Calculated properties

| Formula | Symmetry | Theory | Result |
|---|---|---|---|
| Zn2HgO3 | R-3m | HSE06 | electron band mass 0.26 mₑ |
| Ga4Al3PAs6 | R3m | DD-RSH-CAM | theoretical bandgap energy 1.9 eV |